Calculations on the reaction [C6H5O3P]H* + HfCl4 → [C6H5O3P]HfCl3* + HCl at a full inhibitor layer of phenylphosphonic acid (bound by PhPO3H2 + OH* → PC6H5O3* + H* + H2O; 3.3 per nm²), less one molecule per cell, on amorphous HfO₂ with 6.7 OH/nm² (1.19 nm² supercell, gas pressure 10 Pa) with transition-state theory on optB88-vdW//r²SCAN+rVV10 (remark: not checked against measurements; one patch of a glass that a learned potential made; with estimated vibrations) yield a Arrhenius activation energy of the reaction from the adsorbed state (250 °C) of 0.70 eV, a log10 of the rate constant of the reaction from the adsorbed state in s⁻¹ (250 °C) of 6.4, a log10 of the reverse rate constant in s⁻¹ (250 °C) of 10.3, a Arrhenius activation energy of desorption of the gaseous product (250 °C) of 0.33 eV, a log10 of the rate constant of desorption of the gaseous product in s⁻¹ (250 °C) of 12.7 and a log10 of the reaction probability per collision (250 °C) of 0.0. With r²SCAN+rVV10, we obtain for the reaction N-H* + Hf(OtBu)4 → N-Hf(OtBu)3* + tBuOH (Hf(OtBu)4 = tetrakis(tert-butoxo)hafnium) on amorphous Si2N2O with 1.7 NH2, 3.4 OH and 3.4 NH per nm² (1.18 nm² cell) (remark: its edge-sharing tetrahedra may be unusually reactive; one patch of a glass that a learned potential made; the slab has a lower form) a length of the new Hf-N bond in the product of 2.05 Å.